compound, case, functional, remark, "highest energy on the proposed pathway, relative to the vapor-phase reactant [eV]"
decomposition of surface-bound H₂O₂ to 2 surface-bound OH fragments on the Mo(110) facet, -, RPBE//rev-vdW-DF2, "no saddle, as the path falls straight to the products; a reactant or product has no intact minimum", -0.37
decomposition of adsorbed MoF₆ to adsorbed MoF₅ and adsorbed F on silicon-terminated tetragonal MoSi₂(112) with 14.5 preadsorbed fluorine atoms per square nanometer, in-plane cell area 1.24 nm², r2SCAN+rVV10//rev-vdW-DF2, "the same calculation in rev-vdW-DF2 missed its lab check on clean surfaces' barriers; the layer has a lower arrangement that the search missed; the surface itself rearranges; counts from the reactant's rearranged layer; the top may be too high, as its layer is in a higher form than the reactant's; may include a further rebuilding of the surface; any barrier to entering the layer is left out; no saddle was found on the path; the top lies below the separated reactants or products", -1.15